Calculated properties

Q: What does SOGGA give for Bi substituting for Mo (site 1 of 2) in Mo2VSnS8 in P3m1 (1 in 6)?
A: The DOS near E$_{F}$ (about ±0.4 eV) is 0.307 states/eV per atom, the spin polarisation near the Fermi level is -15.63 % and the maximum local spin moment is 0.757 μ_B.

Task: estimate the DFT-HSE06 result for neutral palladium on the arsenic site ($\mathrm{Pd_{As}}$) in palladium copper arsenide (Pd$_{4}$Cu$_{3}$As) in I4/mmm (32-atom host supercell).
Answer: DOS near E$_{F}$ (about ±0.4 eV) 0.253 states/eV per atom